Computed values

## Ge6 Si1 Sn5 (space group P3m1), ε_biax = -1% in the (11-20) plane
DFT (PBE) results
calculated band gap: 0.00 eV